Computed values

Within PBE+D3, In₂GaAl₃N₆ in P31m is found to have a computed largest energy gap near the Fermi level of 1.490 eV and a computed E_gap (HOMO-LUMO) of 1.490 eV.
Within HSE03, ordered W₀.₅Mo₀.₅S₁.₇₅Se₀.₂₅ in Pm is found to have a computed largest energy gap near the Fermi level of 1.156 eV and a computed E_gap (HOMO-LUMO) of 1.156 eV.
Cd₂HgTe₃ in I4̄m2 was studied in r²SCANh, where its computed largest energy gap near the Fermi level equals 1.185 eV and its computed E_gap (HOMO-LUMO) equals 1.185 eV.
Sc-site Sn in Sc₂Ge₂Te₅ in P3̄m1 (1 out of 8) was studied in r2SCAN, where its computed largest energy gap near the Fermi level equals 0.771 eV and its computed E_gap (HOMO-LUMO) equals 0.000 eV.